Computed values

At the r2SCAN level, the (11-1) Pd2Pt2In surface in No. 15 shows a surface formation energy of 1.51 J/m2.
At the r2SCAN level, BeAlBON2 in No. 160 shows an enthalpy of formation of -1.73 eV per atom.